tetragonal Ca2Zn4AlGe3 (space group P-4m2, No. 115) by DFT (PBEsol) -> DOS within ~0.4 eV of EF 0.199 states/eV per atom